{"formula": "an O vacancy holding one H in amorphous In-Sn oxide (In:Sn = 5:1)", "case": "charge +1, with H bonded to In at 1.84 Å, In at 2.27 Å, and 2.60 Å from the nearest O", "xc": "DFT-r2SCAN", "remark": "a learned potential made the glass; this method's wavenumbers just missed their lab check", "frequency of the highest harmonic H mode [cm⁻¹]": 1318, "Bader atomic charge of H [e]": -0.44}
{"formula": "interstitial H in amorphous Sn-Zn oxide (Sn:Zn = 2:1)", "case": "charge -1, with H bonded to Sn at 1.68 Å, and 2.15 Å from the nearest O", "xc": "DFT-r2SCAN", "remark": "a learned potential made the glass; this method's wavenumbers just missed their lab check", "frequency of the highest harmonic H mode [cm⁻¹]": 1996, "Bader atomic charge of H [e]": -0.31}
{"formula": "one H atom captured in an O vacancy in a-InAlZnO_x (In:Al:Zn = 3:1:2)", "case": "H bound to a pair of In atoms at distances of 1.73 and 2.04 Å, q = +1, no O closer to H than the one at 2.54 Å", "xc": "DFT-r2SCAN", "remark": "a learned potential made the glass; this method's wavenumbers just missed their lab check", "frequency of the highest harmonic H mode [cm⁻¹]": 1882, "Bader atomic charge of H [e]": -0.41}
{"formula": "one H atom captured in an O vacancy in a-InSiZnO_x (In:Si:Zn = 3:1:2)", "case": "H bound to a pair of In atoms at distances of 1.75 and 2.37 Å, q = -1, no O closer to H than the one at 2.57 Å", "xc": "DFT-r2SCAN", "remark": "a learned potential made the glass; this method's wavenumbers just missed their lab check", "frequency of the highest harmonic H mode [cm⁻¹]": 1629, "Bader atomic charge of H [e]": -0.41}